First-principles data

| crystal | symmetry | case | theory | remark | result | lab value |
|---|---|---|---|---|---|---|
| Ru$_2$CuAl$_2$ | #107 | - | PET-OMat-S (machine-learned potential) | - | G$_H$ 77.21 GPa; Hill-averaged Young's modulus 202.1 GPa; elastic tensor component C$_{11}$ 240.8 GPa; elastic tensor component C$_{12}$ 149.3 GPa; elastic tensor component C$_{13}$ 145.9 GPa; elastic tensor component C$_{33}$ 224.0 GPa | - |
| Ag$_2$SiSTe$_2$ | #36 | - | GGA-PBEsol | - | harmonic average of the effective mass of holes over crystal directions 0.533 m0 | - |
| chalcopyrite AgGaS2 | I-42d | - | r²SCAN | - | formation enthalpy -0.64 eV/atom | formation enthalpy -302.8 kJ/mol, or -0.7846 eV/atom (298 K, EMF) |
| monoclinic Cu$_2$GeS$_3$ | #9 | - | GGA-PBEsol | - | Ge–neighbour distance averaged over the 4 closest atoms 2.280 angstrom | - |
| Sc$_3$BiSbTe | #10 | 1 + 1 superlattice | r²SCAN | - | cell volume per atom 26.1 Å3/atom | - |
| V$_2$Ru$_4$ZnSi | #123 | 1 + 1 superlattice | AM05 | - | average DOS within approximately ±0.4 eV of the Fermi level 0.338 states/eV per atom | - |
| B$_2$AsP | #115 | 1 + 1 superlattice | DFT-LDA | - | electron effective mass 0.33 m0 | - |
| Gd2VAsO8 | Pmma | 2 + 2 superlattice | GGA-PBEsol | doubtful | electron effective mass 4.52 m0 | - |
| Cd$_2$SiGeN$_4$ | #17 | 2 + 2 superlattice | TM | doubtful | harmonic average of the effective mass of holes over crystal directions 3.689 m0 | - |
| Mg$_2$HgAs$_2$ | #156 | - | HSEsol | - | calculated E$_{gap}$ 0.39 eV | - |
| L10 TaIr | - | - | PET-OMat-S (machine-learned potential) | - | formation enthalpy -0.59 eV/atom | - |
| Hf$_2$MnIr | #225 | - | GGA-PBEsol | - | cell volume per atom 16.0 Å3/atom | - |
| Fe$_2$CoNi$_4$W | #123 | 2 + 2 superlattice | GGA-PBEsol | - | ρ 11.08 g cm⁻³; mean NN distance 2.459 angstrom; unit-cell parameter a 3.477 angstrom; c-axis length 14.60 angstrom; W–neighbour distance averaged over the 12 closest atoms 2.523 angstrom; Co–neighbour distance averaged over the 12 closest atoms 2.478 angstrom | - |
| hexagonal close-packed Ta | - | - | revTPSS | - | average DOS within approximately ±0.4 eV of the Fermi level 1.318 states/eV per atom | - |
| Sc$_2$TeS | #160 | - | GGA-PBEsol | - | average DOS within approximately ±0.4 eV of the Fermi level 0.342 states/eV per atom | - |
| In$_2$BiAs | #115 | - | HSE | doubtful: it includes the strain energy of another functional's geometry | formation enthalpy -0.17 eV/atom | - |